{"compound": "hydrogen interstitial close to the amorphous Al₂O₃/amorphous InGaZn₄O₇ interface", "system": "host a-Al₂O₃, depth from interface 1: 0.8 Å, bonded neighbors: 1 O at q = +1, 1 Ga at q = -1", "method": "HSE", "remark": "one site in one model; shallow levels aren't counted", "stable charge across the gap of amorphous InGaZn4O7 [e]": 1}
{"compound": "hydrogen interstitial close to the amorphous HfO₂/amorphous InGaZn₄O₇ interface", "system": "host a-HfO₂, depth from interface 1: 4.7 Å, bonded neighbors: 1 O at q = +1, 3 Hf at q = -1", "method": "HSE", "remark": "one site in one model; shallow levels aren't counted", "stable charge across the gap of amorphous InGaZn4O7 [e]": 1}